Calculations on RbPb2AsBr2 (P-6m2) with HSEsol yield a computed band gap of 0.44 eV.
Calculations on a (112̄0)-oriented surface of GeSb₂Se₂Te₂ (No. 166) (slab thickness = 8.5 Å) with DFT-PBEsol yield a computed band gap of 0.00 eV.
Calculations on a (110)-oriented surface of yttrium scandium nitride YScN₂ (No. 123) (slab thickness = 11.7 Å) with HSE03 yield a computed band gap of 0.78 eV.
Calculations on an isolated sheet of Fe₂PBr (No. 99) (number of layers: 2) with rev-vdW-DF2 yield a computed band gap of 0.00 eV.